First-principles data

| Compound | Case | Theory | Remark | Isotropic average Tr(A)/3 of the ⁶⁹Ga hyperfine tensor [MHz] | Gallium-69 principal hyperfine value of least magnitude [MHz] | ⁶⁹Ga hyperfine coupling Ayy (intermediate-magnitude principal value) [MHz] | Principal ⁶⁹Ga HFCC (largest in magnitude) [MHz] |
|---|---|---|---|---|---|---|---|
| amorphous Ga2O3 | Ga atom (neighbours O at 1.82, 1.89 and 1.92 Å; nearest metal Ga at 3.02 Å; 1.72 Å from the defect) with the most spin in its sphere at an O vacancy (charge +1; the missing O was bonded to 3 Ga; nearest metals Ga at 1.7 Å, Ga at 2.0 Å, Ga at 2.3 Å, Ga at 3.1 Å and Ga at 3.2 Å) | r²SCAN | not checked against measurements; a learned potential made the glass; this method's Ga and In couplings were 30 to 70% too small in two measured radicals; the isotropic part lacks core polarization; this form is never the stable one in HSE06 | 3149 | 3072 | 3074 | 3301 |
| gallium zinc oxide (amorphous, 5 Ga per 1 Zn) | Ga atom (neighbours O at 1.84, 1.84, 1.86 and 1.88 Å; nearest metal Ga at 3.01 Å; 4.28 Å from the defect) at interstitial H (charge 0; as H on metal; nearest metals Zn at 1.8 Å, Zn at 2.3 Å, Ga at 2.5 Å, Ga at 2.9 Å and Ga at 3.1 Å) | r²SCAN | a learned potential made the glass; this method's Ga and In couplings were 30 to 70% too small in two measured radicals; the isotropic part lacks core polarization; this form is never the stable one in HSE06 | 40.7 | 38.0 | 38.2 | 45.9 |
| amorphous InGaZnO4 of low density (5.53 g/cm³) | Ga atom (neighbours O at 1.81, 1.82 and 1.85 Å; nearest metal Zn at 3.15 Å; 1.86 Å from the defect) with the most spin in its sphere at an O vacancy (charge +1; the missing O was bonded to 1 In, 1 Ga and 1 Zn; nearest metals Ga at 1.9 Å, In at 2.1 Å, Zn at 2.7 Å, Zn at 2.8 Å and Zn at 3.4 Å) | r²SCAN | not checked against measurements; a learned potential made the glass; it may ionize in a larger cell; this method's Ga and In couplings were 30 to 70% too small in two measured radicals; the isotropic part lacks core polarization; this form is never the stable one in HSE06 | 1020 | 974 | 977 | 1110 |
| gallium zinc oxide (amorphous, 1 Ga per 1 Zn) | Ga atom (neighbours O at 1.89, 1.95, 1.95, 1.95 and 2.01 Å; nearest metal Ga at 3.10 Å; 2.7 Å from the defect) at interstitial H (charge 0; as H on metal; nearest metals Zn at 1.8 Å, Ga at 2.6 Å, Ga at 2.7 Å, Ga at 2.8 Å and Ga at 2.9 Å) | r²SCAN | a learned potential made the glass; this method's Ga and In couplings were 30 to 70% too small in two measured radicals; the isotropic part lacks core polarization; this form is never the stable one in HSE06 | -16.8 | -16.1 | -17.0 | -17.3 |